Rh₆SrP₄ (P-6m2)
functional: r2SCAN meta-GGA
nearest-neighbour Rh–P distance: 2.39 Å
nearest-neighbour Sr–P distance: 2.98 Å

Li2ScPuO6 (R3)
functional: r²SCAN+U
nearest-neighbour Li–O distance: 1.99 Å
nearest-neighbour Pu–O distance: 2.00 Å
nearest-neighbour Sc–O distance: 2.08 Å

C₄₂H₂₂N₈O₂ (C2)
functional: r²SCAN+rVV10
nearest-neighbour H–O distance: 0.98 Å
nearest-neighbour C–H distance: 1.08 Å
nearest-neighbour C–N distance: 1.15 Å
nearest-neighbour C–O distance: 1.35 Å
C–C nearest-neighbor distance: 1.37 Å

C₁₆H₁₅N₃OS (P-1)
functional: r²SCAN+rVV10
nearest-neighbour H–N distance: 1.04 Å
nearest-neighbour C–H distance: 1.08 Å
nearest-neighbour C–N distance: 1.30 Å
nearest-neighbour C–O distance: 1.36 Å
C–C nearest-neighbor distance: 1.39 Å
nearest-neighbour C–S distance: 1.67 Å

RbHC₄O₄Cl₆ (C2/c)
functional: r²SCAN+rVV10
nearest-neighbour H–O distance: 1.21 Å
nearest-neighbour C–O distance: 1.22 Å
C–C nearest-neighbor distance: 1.57 Å
nearest-neighbour C–Cl distance: 1.77 Å
nearest-neighbour Rb–O distance: 2.88 Å

ScFe4As12 (Im-3)
functional: r2SCAN meta-GGA
nearest-neighbour Fe–As distance: 2.34 Å
nearest-neighbour Sc–As distance: 3.08 Å

U₂Ra₂O₇ (Imma)
functional: r²SCAN+U
nearest-neighbour U–O distance: 2.05 Å
nearest-neighbour Ra–O distance: 2.64 Å

Ti3RhN (Pm-3m)
functional: r2SCAN meta-GGA
nearest-neighbour Ti–N distance: 2.04 Å
nearest-neighbour Ti–Rh distance: 2.88 Å

Fe₂Zn₂OTe₃ (P-4m2)
functional: r2SCAN meta-GGA
nearest-neighbour Zn–O distance: 2.12 Å
nearest-neighbour Fe–Te distance: 2.60 Å

FeMn₃Sr₆O₁₄ (Amm2)
functional: r²SCAN+U
nearest-neighbour Mn–O distance: 1.90 Å
nearest-neighbour Fe–O distance: 1.92 Å
nearest-neighbour Sr–O distance: 2.49 Å

Co₂MnMg₃ (Fd-3m)
functional: r2SCAN meta-GGA
nearest-neighbour Mn–Co distance: 2.45 Å
nearest-neighbour Mg–Co distance: 2.84 Å

Ni₂MgY₂ (Immm)
functional: r2SCAN meta-GGA
Ni–Ni nearest-neighbor distance: 2.37 Å
nearest-neighbour Mg–Ni distance: 2.72 Å
nearest-neighbour Y–Ni distance: 2.88 Å

CoY₂Si (Amm2)
functional: r2SCAN meta-GGA
nearest-neighbour Co–Si distance: 2.46 Å
nearest-neighbour Y–Co distance: 2.94 Å
nearest-neighbour Y–Si distance: 2.95 Å

Pt₄La₂Sb₃As (P-4m2)
functional: r2SCAN meta-GGA
nearest-neighbour Pt–As distance: 2.61 Å
nearest-neighbour Pt–Sb distance: 2.61 Å
nearest-neighbour La–Pt distance: 3.44 Å

ScAl2B28 (P1)
functional: r2SCAN meta-GGA
B–B nearest-neighbor distance: 1.72 Å
nearest-neighbour Al–B distance: 2.03 Å
nearest-neighbour Sc–B distance: 2.41 Å

NaLiPd2F6 (R3)
functional: r2SCAN meta-GGA
nearest-neighbour Li–F distance: 2.00 Å
nearest-neighbour Pd–F distance: 2.15 Å
nearest-neighbour Na–F distance: 2.19 Å

Mn3Ni2RhAs3 (Amm2)
functional: r2SCAN meta-GGA
nearest-neighbour Ni–As distance: 2.35 Å
nearest-neighbour Rh–As distance: 2.47 Å
nearest-neighbour Mn–As distance: 2.54 Å

InPd₂Sc₆ (Immm)
functional: r2SCAN meta-GGA
nearest-neighbour Sc–Pd distance: 2.60 Å
nearest-neighbour Sc–In distance: 2.95 Å

TaTe₂ (R-3m)
functional: r²SCAN+rVV10
nearest-neighbour Ta–Te distance: 2.79 Å

Al₈Ni₄Sr (I4/mmm)
functional: r2SCAN meta-GGA
nearest-neighbour Ni–Al distance: 2.52 Å
nearest-neighbour Sr–Al distance: 3.00 Å

SnPd₃Sc₄ (R-3m)
functional: r2SCAN meta-GGA
nearest-neighbour Sc–Pd distance: 2.74 Å
nearest-neighbour Sc–Sn distance: 2.97 Å

Fe₈Si (I4/mmm)
functional: r2SCAN meta-GGA
Fe–Fe nearest-neighbor distance: 2.40 Å
nearest-neighbour Fe–Si distance: 2.41 Å

Sn₄Au₄Hf₃ (I-42m)
functional: r2SCAN meta-GGA
nearest-neighbour Hf–Au distance: 2.71 Å
nearest-neighbour Au–Sn distance: 2.74 Å

CoLa₂Ge₃ (Fmmm)
functional: r2SCAN meta-GGA
nearest-neighbour Co–Ge distance: 2.30 Å
nearest-neighbour La–Co distance: 3.21 Å
nearest-neighbour La–Ge distance: 3.23 Å